Computed values

| formula | symmetry | system | method | remark | result |
|---|---|---|---|---|---|
| hexagonal TiCu₃ | P6₃/mmc | Zn(Cu) defect, 1 in 18 | MACE-MPA-0 (machine-learned potential) | - | substitutional energy -0.2 eV |
| orthorhombic Ti₃Cr₂N₅(001) surface | Immm | 14.6 Å film | MS-PBEl | doubtful: it includes the strain energy of another functional's geometry | surface energy σ 2.6 J m⁻² |
| monoclinic CuGa₅Te₈ | C2 | neutral V(Ga) defect (site 1 of 4), 42-atom cell | HSE | - | calculated widest DOS gap near the Fermi level E_F 0.871 eV; calculated highest occupied to lowest unoccupied eigenvalue gap 0.000 eV |
| Pt2NiCuAl6 | P3m1 | - | vdW-DF-cx | - | electronic density of states near the Fermi level (within about 0.4 eV) 0.211 states/eV per atom |
| tetragonal ScSbO₄ | I4₁md | neutral Sc(Sb) defect, 24-atom cell | mBJ | - | cell spin magnetic moment 2 μ_B; max. atomic spin moment m_s 0.763 μ_B |
| orthorhombic Ca₂SnS₂O₂ | Pbam | - | GGA-PBEsol | doubtful: the cell and its end members may not have kept one structure | enthalpy of mixing ΔH_mix from the Pbam end members Ca₂SnO₄ and Ca₂SnS₄ 189.6 meV/atom |
| rhombohedral Li₂NiO₆I | R3 | neutral V(Li) defect (6-fold site), 40-atom cell | r²SCAN | - | average nearest-neighbor outward relaxation at the defect site 0.069 Å; largest displacement of a host atom 0.100 Å |
| orthorhombic ordered HfTa₀.₅Nb₀.₅Ge | Immm | - | r2SCAN+SOC | - | electronic density of states near the Fermi level (within about 0.4 eV) 0.445 states/eV per atom |